non-crystalline In-Ga oxide of metal composition In:Ga = 1:1, O atom (bonded to 3 In and 1 Ga; to 2 In and 1 Ga without the defect; 3.76 Å from the defect) at interstitial H (charge -1; as H on metal; nearest metals Ga at 1.8 Å, In at 2.0 Å, In at 2.7 Å, In at 3.1 Å and In at 3.4 Å)
functional: LAK on r2SCAN geometries
remark: such values missed their lab check; a learned potential made the glass; usually not the lowest form at this charge; includes a lasting rearrangement of the glass; the sign means little, as η is near 1
¹⁷O quadrupole coupling constant (C_Q): -2.77 MHz

amorphous InGaZnO$_4$ (a-InGaZnO$_4$), O atom (bonded to 1 In and 2 Ga at 1.83 to 2.17 Å), quenched sample no. 7, free of defects
functional: HSE06 on r2SCAN geometries
remark: such values missed their lab check; a learned potential made the glass
¹⁷O quadrupole coupling constant (C_Q): 5.02 MHz

amorphous Ga$_2$O$_3$ (a-Ga$_2$O$_3$), O atom (bonded to 3 Ga; to 4 Ga without the defect; 1.72 Å from the defect) at an O vacancy (charge +2; the missing O was bonded to 3 Ga; nearest metals Ga at 2.1 Å, Ga at 2.1 Å, Ga at 2.3 Å, Ga at 2.7 Å and Ga at 3.1 Å)
functional: DFT (r2SCAN)
remark: such values missed their lab check; a learned potential made the glass
¹⁷O quadrupole coupling constant (C_Q): 5.45 MHz
EFG asymmetry parameter η: 0.24

amorphous multicomponent oxide with In, Ga and Zn cations in a mole ratio of 1:3:6, O atom (bonded to 1 In and 2 Zn; 2.85 Å from the defect) at interstitial H (charge -1; as H on metal; nearest metals Zn at 1.7 Å, In at 1.8 Å, In at 2.7 Å, Zn at 3.3 Å and In at 3.4 Å)
functional: LAK on r2SCAN geometries
remark: such values missed their lab check; a learned potential made the glass; usually not the lowest form at this charge
¹⁷O quadrupole coupling constant (C_Q): 5.13 MHz

non-crystalline In-Ga oxide of metal composition In:Ga = 1:2, O atom (bonded to 3 Ga; 3.20 Å from the defect) at interstitial H (charge +1; as a hydroxyl; nearest metals Ga at 2.4 Å, Ga at 2.5 Å, In at 2.6 Å, In at 2.9 Å and In at 3.1 Å)
functional: DFT (r2SCAN)
remark: such values missed their lab check; a learned potential made the glass
¹⁷O quadrupole coupling constant (C_Q): 6.28 MHz
EFG asymmetry parameter η: 0.30

amorphous In-Ga-Zn oxide (In:Ga:Zn = 1:1:4), O atom (bonded to 2 In, 1 Ga and 1 Zn; 3.07 Å from the defect) at interstitial H (charge -1; as a hydroxyl; nearest metals Ga at 2.5 Å, Zn at 2.7 Å, In at 2.8 Å, Ga at 3.4 Å and Zn at 3.6 Å)
functional: DFT (r2SCAN)
remark: such values missed their lab check; a learned potential made the glass; metals trap two of the electrons, and in HSE06 such forms are almost never as stable as charge +1; includes a lasting rearrangement of the glass; the sign means little, as η is near 1
¹⁷O quadrupole coupling constant (C_Q): 3.28 MHz
EFG asymmetry parameter η: 0.92

non-crystalline Ga-Zn oxide of metal composition Ga:Zn = 1:5, O atom (bonded to 2 Ga and 1 Zn; 3.29 Å from the defect) at interstitial H (charge -1; as H on metal; nearest metals Zn at 1.7 Å, Zn at 2.0 Å, Zn at 2.2 Å, Zn at 3.0 Å and Ga at 3.2 Å)
functional: DFT (r2SCAN)
remark: such values missed their lab check; a learned potential made the glass; usually not the lowest form at this charge
¹⁷O quadrupole coupling constant (C_Q): 5.14 MHz
EFG asymmetry parameter η: 0.63

amorphous multicomponent oxide with In, Ga and Zn cations in a mole ratio of 10:1:1, O atom (bonded to 3 In at 2.03 to 2.14 Å), quenched sample no. 3, free of defects
functional: HSE06 on r2SCAN geometries
remark: such values missed their lab check; a learned potential made the glass
¹⁷O quadrupole coupling constant (C_Q): 3.97 MHz

amorphous multicomponent oxide with In, Ga and Zn cations in a mole ratio of 2:1:1, O atom (bonded to 3 In and 1 Zn; 3.31 Å from the defect) at an O vacancy holding one H (charge -1; as H on metal; the missing O was bonded to 3 In and 1 Zn; nearest metals Zn at 1.8 Å, In at 2.2 Å, In at 2.7 Å, In at 2.8 Å and In at 3.4 Å)
functional: DFT (r2SCAN)
remark: such values missed their lab check; a learned potential made the glass; it may ionize in a larger cell; metals trap two of the electrons, and in HSE06 such forms are almost never as stable as charge +1; the sign means little, as η is near 1
¹⁷O quadrupole coupling constant (C_Q): -3.12 MHz
EFG asymmetry parameter η: 0.98

amorphous In-Ga-Zn oxide (In:Ga:Zn = 1:2:1), O atom (bonded to 1 In, 2 Ga and 1 Zn; to 1 In and 2 Ga without the defect; 3.95 Å from the defect) at an O vacancy holding one H (charge +1; as H on metal; the missing O was bonded to 1 In, 1 Ga and 1 Zn; nearest metals Ga at 1.7 Å, Zn at 1.9 Å, In at 2.9 Å, Zn at 3.5 Å and Ga at 3.5 Å)
functional: DFT (r2SCAN)
remark: such values missed their lab check; a learned potential made the glass; includes a lasting rearrangement of the glass
¹⁷O quadrupole coupling constant (C_Q): 4.17 MHz
EFG asymmetry parameter η: 0.67

amorphous In-Ga-Zn oxide (In:Ga:Zn = 4:1:1), O atom (bonded to 1 In and 2 Ga; 1.71 Å from the defect) at an O vacancy (charge +2; the missing O was bonded to 3 In and 1 Ga; nearest metals Ga at 1.6 Å, In at 2.1 Å, In at 2.5 Å, In at 2.8 Å and In at 3.3 Å)
functional: LAK on r2SCAN geometries
remark: such values missed their lab check; a learned potential made the glass
¹⁷O quadrupole coupling constant (C_Q): 5.38 MHz

amorphous In-Ga-Zn oxide (In:Ga:Zn = 2:2:1), O atom (bonded to 2 In and 1 Ga at 1.81 to 2.13 Å), defect-free, quenched sample 4
functional: r2SCAN with semicore states
remark: such values missed their lab check; a learned potential made the glass
¹⁷O quadrupole coupling constant (C_Q): 4.94 MHz

amorphous multicomponent oxide with In, Ga and Zn cations in a mole ratio of 5:1:3, O atom (bonded to 3 In and 1 Zn; 2.75 Å from the defect) at an O vacancy holding two H (charge +2; as one H on metal and a hydroxyl; the missing O was bonded to 2 In and 1 Zn; nearest metals In at 2.0 Å, In at 2.1 Å, Zn at 2.3 Å, In at 3.2 Å and Zn at 3.3 Å)
functional: LAK on r2SCAN geometries
remark: such values missed their lab check; a learned potential made the glass
¹⁷O quadrupole coupling constant (C_Q): -1.53 MHz

amorphous In2O3, O atom (bonded to 3 In; 2.81 Å from the defect) at interstitial H (charge -1; as a hydroxyl; nearest metals In at 2.6 Å, In at 2.7 Å, In at 3.0 Å, In at 3.1 Å and In at 3.2 Å)
functional: LAK on r2SCAN geometries
remark: such values missed their lab check; a learned potential made the glass; it may ionize in a larger cell; metals trap two of the electrons, and in HSE06 such forms are almost never as stable as charge +1; includes a lasting rearrangement of the glass
¹⁷O quadrupole coupling constant (C_Q): 4.91 MHz

non-crystalline In-Ga oxide of metal composition In:Ga = 2:1, O atom (bonded to 1 In and 2 Ga; 2.93 Å from the defect) at an O vacancy holding one H (charge +1; as H on metal; the missing O was bonded to 1 In and 2 Ga; nearest metals Ga at 2.1 Å, Ga at 2.5 Å, In at 3.1 Å, Ga at 3.2 Å and Ga at 3.6 Å)
functional: HSE06 on r2SCAN geometries
remark: such values missed their lab check; a learned potential made the glass
¹⁷O quadrupole coupling constant (C_Q): 7.10 MHz

amorphous multicomponent oxide with In, Ga and Zn cations in a mole ratio of 2:1:2, O atom (bonded to 1 In, 1 Ga and 1 Zn; 3.86 Å from the defect) at interstitial H (charge -1; as a hydroxyl; nearest metals Zn at 2.5 Å, In at 2.6 Å, Ga at 2.6 Å, Zn at 2.6 Å and Zn at 2.7 Å)
functional: LAK on r2SCAN geometries
remark: such values missed their lab check; a learned potential made the glass; it may ionize in a larger cell; metals trap two of the electrons, and in HSE06 such forms are almost never as stable as charge +1
¹⁷O quadrupole coupling constant (C_Q): 2.82 MHz